First-principles data

- corundum (alumina), Y$_{\mathrm{Al}}$-C$_{\mathrm{Al}}$, charge +2, spin 1/2, about C1 symmetry, nucleus: Al with 6 O at 1.82 to 2.00 Å, 1.82 Å from the atom with the most spin: DD-PBE0 on HSE06 geometries (remark: the isotropic part lacks core polarization) isotropic component of the aluminum-27 hyperfine interaction -32.4 MHz, ²⁷Al anisotropic hyperfine constant b (A∥ = a + 2b) 1.64 MHz
- wurtzite aluminum nitride, Zr$_{\mathrm{Al}}$-Mg$_{\mathrm{Al}}$, charge +1, spin 1/2, about Cs symmetry, nucleus: Al with 4 N at 1.87 to 1.91 Å, 1.91 Å from the atom with the most spin, mean of 2 alike: PBEsol on HSE06 geometries (remark: the isotropic part lacks core polarization) isotropic component of the aluminum-27 hyperfine interaction -16.0 MHz, ²⁷Al anisotropic hyperfine constant b (A∥ = a + 2b) 0.51 MHz